First-principles data

At the PET-MAD-S 1.6 (machine-learned potential) level, C2N3Zr5 (R-3m) (ε_biax = -2.25% in the (0001) plane) shows a volume per atom of 12.1 Å³/atom. According to PET-OMAD-S (machine-learned potential), GeSi7VW3 (I4mm) (remark: without LO-TO splitting) has a highest optical phonon frequency at Γ of 416 cm^-1. At the rev-vdW-DF2 level, Mo3ReS8 (P-6m2) shows an average DOS within approximately ±0.4 eV of the Fermi level of 0.256 states/eV per atom. According to r²SCAN0, AuCuO2Rb6 (P-6m2) has a calculated Eg^dir of 2.955 eV. At the GGA-PBEsol level, a sheet of In4TeSeS2 (remark: doubtful) shows an IP of 5.58 eV. At the GGA-PBE level, AuNi2Sn (Cmcm) (under uniaxial strain of -1.2% in the [100] direction) shows a calculated energy band gap of 0.00 eV. According to GGA-PBE, CGe3Si2Sn2 (R3m) has an average DOS within approximately ±0.2 eV of the Fermi level of 0.095 states/eV per atom. At the r2SCAN meta-GGA level, Ga4PAsSb2 (P1) (P1 order with 58% unlike pairs) (remark: doubtful: it includes the strain energy of another functional's geometry) shows a ΔE relative to the Cm ordered structure (46% unlike pairs) of -14.99 meV/atom.